Calculated properties

Within r2SCAN+rVV10, monoclinic LuNbO4 (010) deposited on tetragonal GeO2 (100) is found to have an interfacial work of separation of 0.228 J/m2, a minimum interfacial distance of 2.69 Å and a potential step due to the interface dipole of 0.0554 eV.

Within HSE06 with r2SCAN's spin-orbit shift, PbO on GaGeTe is found to have a calculated band gap of GaGeTe of 1.58 eV and a calculated band gap of PbO of 3.56 eV.

Within r2SCAN+rVV10, tetragonal MnIr (112) deposited on orthorhombic YAlO3 (001) (remark: this method failed a lab check: work of separation) is found to have an interfacial work of separation of 2.08 J/m2.

Within r2SCAN+rVV10, perovskite Ti3AlC (100) deposited on cubic LaAlO3 (110) (remark: this method failed a lab check: work of separation) is found to have an interfacial work of separation of 1.74 J/m2.

Within DFT (PBEsol), tetragonal BiCuOTe(201) surface in P4/nmm is found to have a work function Φ of 3.7 eV.

Within r2SCAN+rVV10 with HSE06 band edges, cubic TiN (100)/tetragonal Cu2HgGeS4 (110) (remark: this method failed a lab check: a barrier's change between two metals on one substrate) is found to have an n-type Schottky barrier height of 0.530 eV and a p-type Schottky barrier height of 0.553 eV.

hexagonal Hf2Se in P63/mmc was studied in DFT (r2SCAN), where its adhesion work on the Mg(0001) surface (r2SCAN meta-GGA) equals 0.72 J/m2, its r²SCAN-calculated excess energy per unit area of the interface with Mg(0001) equals 1.15 J/m2 and its wetting ratio with the magnesium (0001) surface calculated using the r²SCAN meta-GGA equals 0.591.

CsCl-type TmTl (111) deposited on 413 MAX phase AlTi4N3 (0001) was studied in r2SCAN+rVV10, where its interfacial work of separation equals 2.96 J/m2, its minimum interfacial distance equals 2.90 Å and its contact potential difference (CPD) equals -0.599 eV.

Within DFT (r2SCAN), orthorhombic LiNb2O5 in Cmcm is found to have a crystal density of 4.52 g/cm³, a ΔE vs. competing phases of 50 meV/atom, a crystal binding energy relative to isolated atoms of 6.33 eV atom⁻¹ and a Fermi-level density of states of 0.14 per eV per atom.

rhombohedral ZnSnO3 (11-20)/monoclinic SrNb2O6 (010), coincidence cell 2 was studied in r2SCAN+rVV10 with HSE06 band edges, where its VBM of ZnSnO3 relative to SrNb2O6 equals -0.151 eV and its CBM of ZnSnO3 relative to SrNb2O6 equals -1.51 eV.

antifluorite Ir2P (100)/tetragonal Ba3In2O6 (001) was studied in r2SCAN+rVV10 with HSE06 band edges (remark: this method failed a lab check: a barrier's change between two metals on one substrate), where its n-type Schottky barrier height equals 0.129 eV and its p-type Schottky barrier height equals 1.99 eV.

Within r2SCAN+rVV10 with HSE06 band edges, tetragonal Ba4Sb2O (101)/cubic BaTe (100) is found to have a VBM of Ba4Sb2O relative to BaTe of 1.19 eV and a CBM of Ba4Sb2O relative to BaTe of 0.105 eV.

Within r2SCAN+rVV10 with HSE06 band edges, InSe (0001) (P-6m2)/trigonal TiS2 (0001) is found to have a VBM of InSe relative to TiS2 of 0.284 eV and a CBM of InSe relative to TiS2 of 0.771 eV.

a Sn (100) coating on CaO (001) (rock salt type) was studied in r2SCAN+rVV10 (remark: this method failed a lab check: a work of adhesion's change between two substrates), where its interfacial work of separation equals 0.640 J/m2, its W_adh (upper limit 2 × metal surface energy) equals 0.642 J/m2 and its equilibrium contact angle equals 85.4 °.

Within HSE06 + SOC, the GaP/AlAs0.125P0.875 heterojunction, strained to AlAs0.125P0.875 (001) is found to have a CBM of AlAs0.125P0.875 relative to GaP of -0.461 eV, a VBM of GaP relative to AlAs0.125P0.875 of 0.555 eV, a calculated band gap of GaP of 2.07 eV and a calculated band gap of AlAs0.125P0.875 of 2.17 eV.

orthorhombic ScAlN2 (010) [wurtzite (10-10)] deposited on orthorhombic BaZnF4 (010) was studied in r2SCAN+rVV10, where its interfacial work of separation equals 0.955 J/m2, its minimum interfacial distance equals 2.13 Å and its potential step due to the interface dipole equals 0.257 eV.